Task: estimate the HISS result for V_O–2F complex near the interface of a-HfO₂ on a-In₂O₃ (6.5 Å into the amorphous In2O3 from interface 1) (remark: one site in one model; shallow levels aren't counted).
Answer: stable charge state at the a-In₂O₃ VBM 1 e and q(EF = E_CBM), a-In₂O₃ 0.00 e